| formula | space group | method | mean atomic volume [Å³/atom] |
|---|---|---|---|
| K2RbBi | Fm-3m | PBE | 42.9 |